## indium monoarsenide (InAs), P replacing As (PAs), charge-neutral
DFT-r2SCAN results
separation between the phosphorus atom and each of its 4 nearest indium atoms: 2.60 Å